Computed values

[r2SCAN + SOC] Ga2 Hf6 Mn1 (P-62m, No. 189): Mn orbital moment for magnetization along the c axis = -0.038 μB
[r2SCAN + SOC] Fe1 Mn3 Sc2 (Cmcm, No. 63): m_orb(Fe) for M ∥ a = 0.044 μB, Fe orbital moment for magnetization along the c axis = 0.046 μB
[r2SCAN + SOC] Co3 Hf2 Zn1 (R-3m, No. 166): Hf orbital moment for magnetization along the c axis = -0.018 μB, Zn orbital moment for magnetization along the c axis = 0.001 μB, m_orb(Hf) for M ∥ a = -0.042 μB
[r2SCAN + SOC] YCo4Sn4Ge2 (I-42m): Y orbital moment for magnetization along the c axis = 0.004 μB, Co orbital moment for magnetization along the c axis = 0.019 μB, m_orb(Y) for M ∥ a = -0.002 μB, m_orb(Co) for M ∥ a = 0.020 μB